Calculated properties

Within r²SCAN with HSE06 band edges, Sb on Ge's site in CaGeO3 perovskite (Pnma) (in the growth that favours it most) is found to have a formation energy in the +1 charge state with the Fermi level at the valence band maximum of -2.56 eV and a formation energy in the 0 charge state with the Fermi level at the valence band maximum of 1.30 eV.